First-principles data

In2GaPAs2 (P3m1) was studied in DFT (PBE), where its lattice parameter a equals 4.217 angstrom and its cell parameter along the c axis equals 10.39 angstrom. VTl₂CS (P6̄m2) was studied in DFT (PBEsol), where its lattice parameter a equals 3.465 angstrom, its cell parameter along the c axis equals 9.315 angstrom, its mass per unit volume equals 8.634 g/cm3, its mean nearest-neighbour (NN) spacing equals 2.451 angstrom and its shortest interatomic distance d_min equals 2.001 angstrom. Within DFT (r2SCAN), a Ta substitutional on Ti (Ta_{Ti}) in TiSi2-type titanium digermanide (doped with 12.5% tantalum) is found to have a lattice parameter a of 5.031 angstrom, a b of 8.627 angstrom, a cell parameter along the c axis of 8.758 angstrom, an average nearest-neighbor distance at the 10-coordinate dopant site of 2.796 angstrom and a relative change in mean atomic volume of 0.154 %. Within DFT (PBEsol), Sn₃Ge₄Si₅ (P3m1) is found to have a lattice parameter a of 4.070 angstrom and a cell parameter along the c axis of 20.24 angstrom. Within PBE+D3(BJ), In substituting for Mo in TaMoS4 (P-6m2) (1 in 4) is found to have a lattice parameter a of 3.298 angstrom, a cell parameter along the c axis of 11.94 angstrom, an average nearest-neighbor distance at the 6-coordinate dopant site of 2.573 angstrom and a relative change in mean atomic volume of 3.834 %. An Ag substitutional on Ca (Ag_{Ca}) (6-fold site) in Ca₂AsCl (P3m1) (at a (0001) biaxial strain of +1.5% (ordered structure's axes), site fraction 1/18) was studied in DFT (PBEsol), where its lattice parameter a equals 4.377 angstrom, its cell parameter along the c axis equals 7.215 angstrom, its average nearest-neighbor distance at the 6-coordinate dopant site equals 2.853 angstrom and its relative change in mean atomic volume equals 0.833 %. Within DFT (LDA), Sb substituting for Sn in SnSiGe2 (P-4m2) (25% Sb) is found to have a lattice parameter a of 4.078 angstrom, a cell parameter along the c axis of 5.837 angstrom, an average nearest-neighbor distance at the 4-coordinate dopant site of 2.646 angstrom and a relative change in mean atomic volume of 1.020 %. Ge substituting for In in AgCuIn4 (I422) (6.25% Ge) was studied in DFT (PBEsol), where its lattice parameter a equals 6.674 angstrom, its cell parameter along the c axis equals 5.452 angstrom, its average nearest-neighbor distance at the 15-coordinate dopant site equals 3.230 angstrom and its relative change in mean atomic volume equals -0.976 %.